DFT results

Compound  Space group  Theory  Volume [Å^3/atom]
B2CSe  I-42d  PBEsol  9.7